Simulation summary

[r²SCAN] Zr3N2(0001) surface in R-3c, 10.4 Å film: work function = 4.5 eV
[GGA-PBEsol] La6AgAuO12 in C2/m: volume = 15 Å³/atom
[PBEsol+D3] Au2HgSiSTeSe2 in Cm (remark: doubtful: it includes the strain energy of another functional's geometry): energy of mixing from Au2HgSiSSe3 and Au2HgSiSTe3 in the Cm structure = 4.996 meV/atom
[rVV10+SOC] HfZr2ZnP in Cmc21 (remark: doubtful: it relaxed to a cell whose proportions differ from the given one's by over 8%): density of states within about 0.4 eV of the Fermi level = 0.806 states/eV per atom